amorphous oxide of Ga and Zn in the atomic ratio 1:1, metal with a share of the trapped electrons at an O vacancy holding one H (charge -1; with two electrons trapped on metals)
functional: LAK on r2SCAN geometries
remark: such values missed their lab check; a learned potential made the glass; most sites are probably less stable than at charge +1
highest gallium-71 quadrupolar coupling magnitude C_Q across 8 sites where the atom is gallium: 30.2 MHz
1σ width of the distribution of ⁷¹Ga quadrupolar coupling magnitudes C_Q over 8 sites where that atom is gallium: 4.9 MHz

gaseous CHCl2I⁻, doublet, in loosely held pieces, anion of: dichloroiodomethane
functional: ωB97X-D3(BJ)
Hirshfeld charge on C: -0.09 e
Hirshfeld charge on H: 0.04 e
q_Hirshfeld per Cl atom: -0.05 e
Hirshfeld charge on I: -0.85 e
C Hirshfeld spin population: 0.66
H Hirshfeld spin population: 0.04

the gas-phase dissociation ZnMe2(PH3) → ZnMe2 + PH3
functional: PBE0-D3(BJ)//ωB97X-D3(BJ)
remark: not checked against measurements
bond dissociation energy at 0 K: 0.09 eV

cyclo[C(CH2CH3)CH2CH2CH2CH]* → cyclo[C(CH2CH3)CH2CH2CHCH]* + H* on Co(0001)
functional: RPBE//rev-vdW-DF2
remark: the reactant is unbound in this method, so this means little
E_a from the adsorbed reactant: 0.40 eV

a-Mo2C, spin-unpolarized, bonds defined by d ≤ r_cov(A) + r_cov(B) + 0.45 Å
functional: r²SCAN
remark: a learned potential made the glass
average C-C distance: 1.48 angstrom
mean d(C-Mo): 2.19 angstrom
average Mo-Mo distance: 2.98 angstrom

amorphous Si36N22C28H54 (SiCN:H, [H] = 39 at.%), reaction Si-CH3 + H2 → Si-H + CH4 of one molecule with one Si-CH3 bond, attack on Si bonded to 3 N and 1 C, cleaving one 1.86 Å bond to C that carries 3 H and 1 Si, at 109°, 112° and 113° to that bond, site chosen for low TS energy
functional: transition-state theory on r2SCAN+rVV10
remark: not checked against measurements; the glass is a bond-switching model; other bonds change too; may be several orders of magnitude too high; no tunnelling or back reaction
log10 of the first-order rate constant in s⁻¹ at 25 °C for a molecule adjacent to the bond: -36.6
log10 of the rate in s⁻¹, normalized per bond, at the equilibrium gas loading for 1 bar and 25 °C: -37.9

GaFBr⁻ formation by electron attachment to gas-phase GaF2Br with loss of a neutral fluorine atom
functional: PBE0-D3(BJ)//ωB97X-D3(BJ)
remark: not checked against measurements
thermochemical threshold at 0 K: 2.00 eV

two-atom system of uncharged F and Cl in free space, lowest-energy state found, zero impact parameter, as a function of c.m. collision energy
functional: scalar-relativistic r2SCAN
remark: not checked against measurements
distance of closest approach at 1000 eV: 0.3508 angstrom
distance of closest approach at 3000 eV: 0.2154 angstrom

Rh [Fm-3m], open step edge parallel to [11-2] between (111) terraces, unreconstructed monatomic step, vicinal (465) surface, terrace width 13.3 Å, Rh atom with coordination number 8 (cutoff 3.20 Å)
functional: PBEsol
atomic shift from the bulk-truncated position perpendicular to the vicinal plane (positive toward the vacuum): -0.10 angstrom
mean bond strain with respect to the bulk crystal: -1.4 %
centroid of the occupied d-projected DOS with respect to E_F: -2.50 eV

t-ZrO2, Zn-on-Zr substitution
functional: G0W0 from r2SCAN + r2SCAN relaxation energies
remark: the host's gap may be too narrow; the carriers probably lie mostly on the host's atoms; not converged with the cell's size; not checked against measurements
(0/2−) CTL above the VBM: 1.43 eV

the gas-phase dissociative electron attachment e⁻ + TaOBr2 → TaOBr⁻ + Br
functional: r2SCAN-D4//ωB97X-D3(BJ)
remark: not checked against measurements; includes a large, rough spin-orbit shift
thermochemical threshold at 0 K: 2.88 eV

MgCl2 surface with (10-14) orientation, reaction Mg(PEt3)* + PEt3(g) → Mg(PEt3)2* at a top Mg atom (originally bonded to 5 Cl), surface area of 1.56 nm² per cell
functional: ωB97M-V//r2SCAN+rVV10
remark: not checked against measurements; a state may be metastable
reaction energy ΔE for taking up the ligand: -0.12 eV